Computed values

| Formula | Symmetry | Case | Functional | Remark | Result |
|---|---|---|---|---|---|
| a-Si3N4 with an areal density of 4.3 per nm² for NH2 and 4.3 per nm² for NH | - | (cyclopentadienyl)tris(dimethylamido)hafnium adsorbed on a full inhibitor layer of hexafluoroacetylacetone (enol) (bound by Hhfac + NH2* → C5HO2F6* + NH3; 1.7 per nm²), less one molecule per cell,, 1.16 nm² supercell | rev-vdW-DF2//r²SCAN+rVV10 | not checked against measurements; one patch of a glass that a learned potential made; the slab has a lower form | molecular adsorption energy, E(surface + molecule) − E(surface) − E(molecule) -0.97 eV |
| SnO2 (P42/mnm) with Ti on 3.12% of the Sn sites (8.6×10²⁰ cm⁻³) | - | periodic array of neutral dopants, at the undoped r2SCAN lattice, no spin-orbit coupling | TASK on r²SCAN geometries | not checked against measurements | electron–dopant scattering potential (rms matrix element × cell volume) for states 0.66 Å⁻¹ apart and 1.28 eV from the band edge 100 eV Å³ |
| homoepitaxial Mo adatom at a close-packed step of Mo(110), In solute atoms sitting in every other site of the step edge | - | - | transition-state theory on RPBE with r²SCAN+rVV10's prefactor | the same calculation in r2SCAN+rVV10 missed its lab check on barriers; the adatom is metastable, as it's lower once it enters or rearranges the surface; the added element's arrangement is assumed | k_edge per path for hopping along the step foot (T = 25 °C) 0.036 s⁻¹; k_edge per path for hopping along the step foot (T = 100 °C) 21 s⁻¹; k_edge per path for hopping along the step foot (T = 250 °C) 29000 s⁻¹; k_edge per path for hopping along the step foot (T = 400 °C) 1.6e+06 s⁻¹ |
| the aqueous cleavage of the Si-Si bond of Si(OH)3-SiH3 (a cluster model of silicon) by OH⁻ | - | 3 further explicit waters, etchant at 1 mol/L, associative path | ωB97M-V/SMD//B3LYP-D4 | this method missed its lab check; the change with temperature is unreliable | ΔG‡(80 °C, largest rise from reactants or any earlier minimum) 46.8 kJ mol⁻¹; log10 of the reaction rate per bond in 1/s from the Eyring equation at 80 °C with 1 M etchant 5.9 |
| In-Ga-O in the amorphous phase (In:Ga at. ratio 3:1) | - | In atom (with a share of the trapped electrons; neighbours O at 2.11, 2.15 and 2.17 Å; nearest metal In at 2.71 Å; 2.01 Å from the defect) at an O vacancy holding one H (charge -1; as H on metal; the missing O was bonded to 2 In and 1 Ga; nearest metals In at 2.0 Å, In at 2.0 Å, In at 3.4 Å, In at 3.4 Å and In at 3.5 Å) | LAK ΔSCF on r²SCAN geometries | not checked against measurements; a learned potential made the glass; metals trap two of the electrons, and in HSE06 such forms are almost never as stable as charge +1; without the cell's charged background, about 0.2 eV higher per unit of positive charge | In 3d core-level shift (CLS) from the mean In binding energy in the pristine film -0.15 eV |
| gaseous Ag(OH) | - | name: hydroxosilver | binary-encounter-Bethe (BEB) theory on Hartree-Fock orbitals with an ωB97M-V threshold | not checked against measurements; Hartree-Fock's electronic state may differ from DFT's | total electron impact ionisation cross-section at 10 eV 0.0992 Å²; total electron impact ionisation cross-section at 12 eV 0.471 Å²; total electron impact ionisation cross-section at 15 eV 1.13 Å²; total electron impact ionisation cross-section at 20 eV 2.68 Å²; total electron impact ionisation cross-section at 30 eV 4.82 Å²; total electron impact ionisation cross-section at 50 eV 6.72 Å² |
| CaSi2 | R-3m | interstitial N | RPBE | not checked against measurements | formation energy relative to the most stable N site in the extreme Ca-rich limit, where a native defect has zero formation energy 0.00 eV; formation energy relative to the most stable N site in the extreme Si-rich limit, where a native defect has zero formation energy 0.00 eV; formation energy relative to the most stable N site, at the midpoint of the chemical potential range 0.00 eV |
| F⁻-mediated splitting of Sc(OH)2(H2O)-NHSc(OH)2(H2O) (ScN model cluster) at its Sc–N bond under aqueous conditions | - | 3 additional explicit waters, etchant concentration 1 mol/L, via initial coordination of the entering group to the metal | ωB97M-V/SMD//B3LYP-D4 | this method missed its lab check; includes the metal's uptake of water; the metal may hold too few waters; forms with a further bridge, which can be much lower, were left out | relative electronic energy of the pre-reactive complex (separated reactants set to zero) -131.1 kJ mol⁻¹; electronic energy of the Sc–F bond-forming first transition state with respect to the separated reactants -115.0 kJ mol⁻¹; INT electronic energy vs. separated reactants (non-water ligand added to metal, target bond unbroken) -175.0 kJ mol⁻¹; ΔE(TS2, Sc–N cleavage + H transfer) vs. separated reactants -125.4 kJ mol⁻¹; Eel(product complex) − Eel(separated reactants) -205.3 kJ mol⁻¹ |
| SiGe (space group F-43m) doped with 8.7×10²⁰ cm⁻³ Bi occupying 3.7% of the Si sublattice | - | long-range-ordered alloy, regularly spaced neutral dopants, constrained to the pristine r2SCAN cell, no SO coupling | DFT-r2SCAN | not checked against measurements | Fermi energy measured from the bottom of the conduction band in the dopant-free host with as many added electrons and a uniform neutralizing background 0.260 eV |
| gas-phase reaction Si(NMe2)(OMe)3 → SiH(OMe)3 + MeN=CH2 | - | - | transition-state theory on ωB97M(2)//PBE0-D3(BJ) | not checked against measurements; a structure keeps a stray imaginary mode | decadic logarithm of k∞ in s⁻¹ at a temperature of 200 °C -24.4; decadic logarithm of k∞ in s⁻¹ at a temperature of 300 °C -17.9; decadic logarithm of k∞ in s⁻¹ at a temperature of 400 °C -13.3 |
| aluminium antimonide | F-43m | intrinsic stacking fault (ISF) on (111), image separation of 50 Å | TASK on r²SCAN geometries | not checked against measurements; a shift away from the gap comes only from the repetition | calculated narrowing of the energy gap Eg 0.009 eV; ΔE_VBM (E_VBM minus that of the perfect crystal) 0.023 eV; conduction-band-edge shift with respect to the defect-free crystal, ΔE_CBM 0.014 eV |
| GaAs (space group F-43m) doped with 3.4×10²⁰ cm⁻³ N occupying 1.56% of the As sublattice | - | periodic arrangement of neutral dopant atoms, cell size and shape as in the undoped r2SCAN bulk | DFT-r2SCAN | not checked against measurements | calculated change in Eg due only to the lattice strain from the dopants 0.078 eV |
| (3 NH2 + 1 NH3) per 4 top Al atoms on AlN(0001) | - | reaction N-H* + MoOF4 → N-MoF4(OH)*, at a gas pressure of 10 Pa, in a 1.00 nm² simulation cell | transition-state theory on ωB97M-V//r²SCAN+rVV10 | r2SCAN+rVV10 missed its lab check on sticking probabilities; a lower path may exist; includes a surface proton's move; other bonds change too; the polar slab has an unscreened field; the product can fall back, so it assumes a further step that takes 1 s; with estimated vibrations | log10(r_net / s⁻¹) per site at 150 °C, competing reactions neglected -0.9; log10(r_net / s⁻¹) per site at 250 °C, competing reactions neglected -2.8; log10(r_net / s⁻¹) per site at 350 °C, competing reactions neglected -4.4; log10(r_net / s⁻¹) per site at 450 °C, competing reactions neglected -5.6 |
| the gas-phase dissociative ionization e⁻ + IrS → Ir + S⁺ + 2 e⁻ | - | - | ωB97M-V//ωB97X-D3(BJ) | not checked against measurements; includes a large, rough spin-orbit shift | 0 K thermochemical threshold energy 14.44 eV |
| gaseous CF3CH2I | - | name: 1,1,1-trifluoro-2-iodoethane | ωB97M-V without VV10//ωB97X-D3(BJ) | - | electric dipole moment 1.81 D |
| H-elimination step cyclo[C(CHCH3)CHCHCHCH]* → cyclo[C(CHCH3)CCHCHCH]* + H* on a NiSi(111) slab with Ni/Si termination | - | - | harmonic transition-state theory on rev-vdW-DF2 | this method missed its lab check on barriers; the surface itself rearranges | log10 kf(200 °C) in s⁻¹ -3.3; log10 kf(300 °C) in s⁻¹ -0.7; log10 kf(400 °C) in s⁻¹ 1.2; log10 of the backward rate constant in site⁻¹ s⁻¹ at 300 °C and unit coverages -3.5; log10 of the reaction probability per incident gas molecule at 300 °C -0.1 |
| unsupported ultrathin film of rutile-phase SnO2 (P42/mnm) consisting of 7 cation planes parallel to (101) | - | nothing adsorbed on either face | r²SCAN+rVV10 | not checked against measurements; the k-mesh can miss a band edge | ionization energy averaged over both surfaces 7.54 eV; mean electron affinity of the two faces 6.19 eV; calculated electronic band gap (counting any surface states) 1.35 eV |
| AlF adsorbed on Al-terminated Al3Ta(110) | - | - | rev-vdW-DF2 | this method missed its lab check on binding energies | adsorption Gibbs free energy ΔG_ads(T, p) at T = 200 °C and p = 10 Pa, harmonic approximation -0.16 eV; adsorption Gibbs free energy ΔG_ads(T, p) at T = 300 °C and p = 10 Pa, harmonic approximation 0.06 eV; adsorption Gibbs free energy ΔG_ads(T, p) at T = 400 °C and p = 10 Pa, harmonic approximation 0.27 eV |
| Al_5 cluster adsorbed on Ag(111) | - | energetically best mounded or standing shape | r²SCAN+rVV10 | - | minimum Al–Al distance within the cluster 2.58 Å; distance to the nearest surface Ag atom 2.53 Å; Bader net charge on the supported cluster (positive = electron-deficient) 2.41 e; net Hirshfeld spin moment of the cluster 0.0 μB; E_adh, frozen free-cluster reference (positive = bound) 7.23 eV |
| aqueous conversion of [Fe(C2O4)(H2O)4] (octahedral, quintet, ligand bound by 2 carboxyl O) to [Fe(C2O4)(H2O)3] (trigonal bipyramidal, quintet, ligand bound by 2 carboxyl O) | - | balanced by liquid water; ligand, in any protonation state: oxalate | ωB97M-V/SMD//B3LYP-D4 with no outer waters | not checked against measurements | ΔG° at 25 °C 13.7 kJ mol⁻¹ |
| cyclo[C(CH2)CHCHCHCH] adsorbed on Rh(211) | - | - | detailed balance with unit sticking on r²SCAN+rVV10//rev-vdW-DF2 | the same calculation in rev-vdW-DF2 missed its lab check on binding energies; the slab's lower magnetic state isn't used | log10 of the rate constant for desorption in s⁻¹ at 200 °C -25.9; log10 of the rate constant for desorption in s⁻¹ at 300 °C -18.2; log10 of the rate constant for desorption in s⁻¹ at 400 °C -12.8 |
| isolated neutral He–Os atom pair | - | lowest electronic state found, head-on collision, vs. center-of-mass energy | scalar-relativistic LDA | not checked against measurements; lacks spin-orbit coupling, which matters here | minimum interatomic separation R_min in a collision at 1 eV 1.465 Å; minimum interatomic separation R_min in a collision at 3 eV 1.280 Å; minimum interatomic separation R_min in a collision at 10 eV 1.083 Å; minimum interatomic separation R_min in a collision at 30 eV 0.885 Å; minimum interatomic separation R_min in a collision at 100 eV 0.660 Å |
| amorphous In-Ga-Zn oxide (In:Ga:Zn = 2:1:1) | - | O atom (bonded to 3 In and 1 Ga; 2.47 Å from the defect) at interstitial H (charge -1; as a hydroxyl; nearest metals Zn at 2.4 Å, Zn at 2.5 Å, In at 2.6 Å, In at 2.8 Å and In at 3.0 Å) | DFT-r2SCAN | such values missed their lab check; a learned potential made the glass; metals trap two of the electrons, and in HSE06 such forms are almost never as stable as charge +1 | ¹⁷O quadrupole coupling constant (C_Q) 3.27 MHz; quadrupolar asymmetry parameter ηQ 0.75 |
| amorphous In-Ga-Zn oxide (In:Ga:Zn = 2:2:1) | - | O atom (bonded to 1 In, 2 Ga and 1 Zn; 2.56 Å from the defect) at interstitial H (charge +1; as a hydroxyl; nearest metals Ga at 2.3 Å, Ga at 2.3 Å, Zn at 2.4 Å, Zn at 2.5 Å and In at 2.6 Å) | DFT-r2SCAN | such values missed their lab check; a learned potential made the glass; includes a lasting rearrangement of the glass; the sign means little, as η is near 1 | ¹⁷O quadrupole coupling constant (C_Q) 3.94 MHz; quadrupolar asymmetry parameter ηQ 0.99 |
| gas-phase electron-impact dissociative ionization TaCl4I + e⁻ → I⁺ + TaCl4 + 2e⁻ | - | - | ωB97M-V//ωB97X-D3(BJ) | not checked against measurements; includes a large, rough spin-orbit shift | 0 K thermochemical threshold energy 12.25 eV |
| tungsten-doped R3m InGaZnO4 with a dopant concentration of 3.1×10²¹ cm⁻³ (25% of the zinc sites) | - | crystal with Ga and Zn in separate layers, periodic array of neutral dopants, at the undoped r2SCAN lattice, a competing form, site symmetry 3m | DFT-r2SCAN | not checked against measurements | energy relative to the preferred form with site symmetry m 0.22 eV; mean nearest-neighbour distance of tungsten 2.027 Å; length of the shortest bond to tungsten 1.971 Å; longest W nearest-neighbor bond length 2.191 Å; shift of W away from its nominal lattice site 0.12 Å; magnetic moment per dopant atom 2.43 μB |
| cleavage of the Si–H bond in the Si(SiH3)F2–H cluster model of silicon by F⁻ in aqueous solution | - | with 3 extra explicit water molecules and 1 M etchant, via an associative route | LC-ωPBE-D3(BJ)/SMD//B3LYP-D4 | this method missed its lab check | Δ‡G at 25 °C (greatest increase from the reactants or any preceding local minimum, counting those off the path) 92.0 kJ mol⁻¹; log10 of the reaction rate per bond in 1/s from the Eyring equation at 25 °C with 1 M etchant -3.3 |
| gas-phase reaction YCp3(CO) → YCp3 + CO | - | - | a collision-limit estimate on CCSD(T)//PBE0-D3(BJ) | not checked against measurements; at the collision or kT/h limit | log10 of an upper bound on the high-pressure rate constant in s⁻¹ at 300 °C 13.1; log10 of an upper bound on the high-pressure rate constant in s⁻¹ at 400 °C 13.1 |
| cell of 16 MgO formula units in the NaCl structure with 2 Be substituting for Mg | - | +1% biaxially strained (001) film, modeled by one quasi-random P1 supercell | HSE06 on r²SCAN+rVV10 geometries | not checked against measurements | calculated electronic band gap 6.31 eV |
| reaction SeI4⁺(g, rearranged) → SeI3⁺(g) + I(g) | - | - | ωB97M-V//ωB97X-D3(BJ) | not checked against measurements | dissociation energy at 0 K 0.52 eV |
| RuSi | Pm-3m | free-standing 0.78 nm diameter [110] nanowire, 16 atoms per repeat, as Ru8Si8, 300 K, current along the wire | RPBE on rescaled r²SCAN geometries | not checked against measurements | ballistic conductance Gb 5.89 G₀; area-specific ballistic conductance G_bal/A 0.928 ×10¹⁵ S/m²; ballistic conductance per unit area normalised by its bulk value 2.10; ratio of electrical conductivity to that of the bulk for a common constant relaxation time 0.838; majority-spin fraction of the ballistic conductance 41 % |
| bulk LaF3 | P-3c1 | etch reaction LaF3(s) + Hacac(g) → LaF2(acac)(g) + HF(g) | RPBE//r²SCAN+rVV10 | only r2SCAN+rVV10 has a lab check's verdict | energy change of the overall reaction per etched atom 2.15 eV |